Calculated properties

HfTaSe (P4/nmm), tantalum-site niobium, substituted fraction x = 1/8 by r2SCAN+D3(BJ) → energy of substitution -0.08 eV
HfNi₂Si₂ (I4/mmm), nickel-site lithium, substituted fraction x = 1/10 by DFT-r2SCAN → energy of substitution 0.92 eV
LaBr2, Cl substituting for Br in a sheet, 1 in 24 by SevenNet-0 (machine-learned potential) → energy of substitution -0.37 eV
B20 CoSi (P213), V substituting for Co, 1 in 16 by DFT-r2SCAN → energy of substitution 1.20 eV